First-principles data

trigonal Be1 Te4 Zn3 (space group P3m1); r2SCAN+rVV10; bulk modulus K 54 GPa
CsMg2SbTe (space group P-3m1); HSE06+D3; computed bandgap energy 1.6 eV